DFT results

the reaction WHCp2* → WCp2* + H* on W(110) by harmonic transition-state theory on r2SCAN+rVV10//rev-vdW-DF2 (remark: the same calculation in rev-vdW-DF2 missed its lab check on barriers) => log10 kf(200 °C) in s⁻¹ 12.1, log10 kf(300 °C) in s⁻¹ 12.3, log10 kf(400 °C) in s⁻¹ 12.4, base-10 logarithm of the per-site reverse rate constant in s⁻¹ at 300 °C and unit coverages 9.3
the aqueous equilibrium [WO3(OH)]⁻ + C2H5NO2 ⇌ [WO2(C2H4NO2)(OH)2]⁻, ligand, in any protonation state: glycinate by ωB97M-V/SMD//B3LYP-D4 with 12 explicit outer waters (remark: not checked against measurements, and ωB97M-V/SMD's mean absolute error on binding constants is 1.8 log units) => decimal logarithm of the equilibrium constant K at 25 °C 4.4, standard Gibbs energy of reaction (ΔrG°) at 25 °C -25.2 kJ mol⁻¹
restructured a-Si3N4 with NH2 and NH groups after substituting F for 1.7 NH2 groups per nm², reaction NH2(surface) + 1/2 F2(g) → F(surface) + 1/2 N2(g) + H2(g), surface unit cell of 1.16 nm² by HSE06//r2SCAN+rVV10 (remark: not checked against measurements; its edge-sharing tetrahedra may be unusually reactive; one patch of a glass that a learned potential made) => average reaction energy from zero to this coverage -2.85 eV
(101) surface of α-cristobalite SiO2 with a single-silanol density of 4.9 nm⁻², surface O atom (bonded to H and Si, and to Hf of the adsorbate; donating an H bond to O; level with the adsorbate-free surface's top heavy atom) beside the adsorbed product of the step Hf-O-H* + TiCl4 → Hf-O-TiCl3* + HCl (earlier: HfCl4 binds at O-H and loses Cl as HCl, then H2O replaces the grafted group's Cl with OH, releasing HCl (three times)), at a coverage of 0.61/nm² by PBEsol ΔSCF on r2SCAN+rVV10 geometries (remark: its lab check passed, but had no case like this; the product may have lower forms) => EB(O 1s) (adsorbate-free surface E_vac = 0, calibrated to one experimental line) 539.72 eV, O 1s binding energy shift relative to the substrate peak 1.78 eV
splitting of a free SiOFBr molecule into neutral SiOF and Br fragments by ωB97M-V//ωB97X-D3(BJ) (remark: not checked against measurements) => BDE at 0 K 3.62 eV
(10-12) twin boundary in WC-type WC by PBEsol with spin–orbit coupling + Landauer transport (remark: the same calculation in r2SCAN missed its lab check on pure metals' clean boundaries) => areal resistance 4.78 fΩ m², average probability of electron reflection 55.5 %, G/A (Landauer) 0.1162 ×10¹⁵ S/m²
clean Ru(0001), tricarbonyl(trimethylenemethane)ruthenium adsorbed on a full inhibitor layer of trimethylamine (bound by NMe3 → C3H8N* + ½ H2; 3.2 per nm²), less one molecule per cell,, 1.57 nm² surface unit cell by transition-state theory on r2SCAN+rVV10 (remark: not checked against measurements; it binds more strongly between the inhibitors; with estimated vibrations) => Arrhenius parameter Ea of molecular desorption at 250 °C 0.70 eV, log10 A (s⁻¹), molecular desorption, 250 °C 17.6, log10 of the rate coefficient for molecular desorption in s⁻¹ at 150 °C 9.1, log10 of the rate coefficient for molecular desorption in s⁻¹ at 250 °C 10.8, log10 of the rate coefficient for molecular desorption in s⁻¹ at 350 °C 11.8
zinc-blende GaP (F-43m, cubic), substitutional O impurity at the P site (OP), total spin moment of 1 μB in the 0 charge state and 0 μB in the -1 charge state by DD-r2SCAN + one-dimensional multiphonon theory with HSE06 coupling (remark: one vibration describes it poorly; from an extrapolated curve; other routes probably dominate; such values missed their lab check badly, and real capture can be far faster) => direct NMP hole capture cross section, 300 K, charge state -1 3.2e-16 cm²
SiH3CH3* dissociation to SiH2CH3* + H* on Si-terminated IrSi(011) (cell axes ordered b < a < c) by rev-vdW-DF2 (remark: not checked against measurements) => energy of reaction with all species adsorbed separately -1.56 eV
Cu(110) surface carrying 8.4 adsorbed bromine atoms per nm², with no termination before adsorption, removal of one surface atom as Cu(g), surface unit cell of 0.72 nm² by rev-vdW-DF2//r2SCAN+rVV10 (remark: not checked against measurements; an upper bound) => energy of removal at the most favourable site found, using surface ligands where any are needed 3.65 eV
O_i at the Σ5 (210)[001] STGB of CsCl-type RuAl, most stable site, solute coverage of 1 atom per 1.19 nm² by r²SCAN => minimum O-Al distance from the solute 1.77 Å, minimum O-Ru distance from the solute 2.19 Å, V_Vor(O solute) 10.0 Å^3
YRe4Si2 (P42/mnm, tetragonal), after r2SCAN structural relaxation by r²SCAN => product of bulk resistivity and electron mean free path for current along a, with constant mean free path 21.3 ×10⁻¹⁶ Ω m², resistivity–mean free path product for transport along c, constant-λ approximation 10.4 ×10⁻¹⁶ Ω m², ρ·λ (constant-MFP model, with ρ taken as 3/Tr σ) 15.8 ×10⁻¹⁶ Ω m²
Cl-passivated 2×1 Si(100) surface with each dimer atom capped by a single Cl, one impact of a neutral 35 eV Ar atom, incident along the normal, aimed at a point 0.1 Å from the highest Si atom, on a line that passes 0.75 Å from Cl 1.9 Å above the top and 0.10 Å from Si at the top, slab at 0 K by r2SCAN molecular dynamics (remark: one trajectory, not a mean) => total kinetic energy of the atoms remaining at the end of the 554 fs trajectory 7.09 eV, ΔE_pot at end of run (554 fs) 11.71 eV, energy dissipated by the damping representing the surrounding solid by the end of the 554 fs run 14.48 eV
gas-phase dissociative ionization e⁻ + IrCp(py) → IrCp⁺ + pyridine + 2 e⁻, py: pyridine by ωB97M-V//ωB97X-D3(BJ) (remark: not checked against measurements) => thermodynamic threshold energy at 0 K 9.92 eV
HfSi (Pnma, orthorhombic), V_HfV_Si by PBEsol + transition-state theory with r2SCAN vibrations (remark: the same calculation in r2SCAN missed its lab check on diffusion in compounds; a lower path may exist) => log₁₀ of the defect's own diffusivity parallel to c (cm²/s, not multiplied by defect concentration) at 300 °C -19.5
HF-adsorbed hydroxylated hexagonal La2O3(0001) (3.3 HF nm⁻², rearranged OH termination), reaction HF(g) → HF(surface, split or whole), surface unit cell of 1.20 nm² by HSE06//r2SCAN+rVV10 (remark: not checked against measurements; a rebuilt layer, which a real surface needn't reach) => average reaction energy from zero to this coverage -1.85 eV, mean energy change of the reaction on going from 1.7 nm⁻² to this coverage -1.95 eV
monoclinic ZrO2, space group P21/c, doped with barium (3.12% of cation sites) and containing 1.56% compensating oxygen vacancies, lattice-matched to the polar phase's (001) plane under +2% biaxial strain, own minimum-energy orientation, cation disorder from a single Zr31BaO63 SQS by GGA-PBEsol (remark: not checked against measurements) => relative energy (polar Pca2_1 film = 0) -61.1 meV per formula unit
gas-phase dissociation Ag(NH3)⁻ (in loosely held pieces) → Ag⁻ + NH3 by ωB97M-V//ωB97X-D3(BJ) (remark: not checked against measurements) => reaction energy for dissociation at 0 K 0.22 eV
(111)-oriented polar orthorhombic Hf0.5Zr0.5O2 (space group Pca2_1) between short-circuited (0001)-oriented ruthenium electrodes, 6 cation planes thick, ordered alloy, hcp Ru strained to fit the film, abrupt single-domain model, polarization counted from cubic fluorite, with 1/2 O removed and 1/2 F added for each outermost cation at its top interface, polarized toward the top interface by r2SCAN+rVV10 (remark: not checked against measurements) => normalized out-of-plane polarization P/P_bulk in the middle of the film 104 %
Zr-for-Se substitution in a freestanding 1T-phase ZrSe2 monolayer by HSE (remark: the same atoms are lower as another defect; the spin is unsure; a carrier spreads over the cell; such sites, shapes and spins missed their lab check) => net spin magnetic moment (q = 0) 2 Bohr magnetons
glassy Ru80P20, spin-restricted by r²SCAN (remark: not checked against measurements; a learned potential made the glass) => density 10.66 g/cc, density of states at the Fermi level 0.82 states/(eV atom)
F_i defect in amorphous In-Ga-Zn oxide, cation ratio In:Ga:Zn = 3:1:1, charge -1, as a fluoride ion, with F bonded to Ga at 1.95 Å, Zn at 2.12 Å, In at 2.25 Å by r²SCAN (remark: a learned potential made the glass) => highest harmonic LVM wavenumber of the defect in a rigid host 427 1/cm, QTAIM charge of that F atom -0.80 e
GaCl2⁺ + OH⁻ channel in the electron-impact ion-pair dissociation of gas-phase GaCl2(OH) by ωB97M-V//ωB97X-D3(BJ) (remark: not checked against measurements) => thermodynamic threshold energy at 0 K 10.61 eV
CHC(CF3)O/Ir(211) adsorption system by rev-vdW-DF2 => q_ads (Bader) -0.51 e, ΔΦ upon adsorption (1 adsorbate per 1.09 nm²) 0.13 eV, ω_max of the adsorbate (harmonic) 3000 1/cm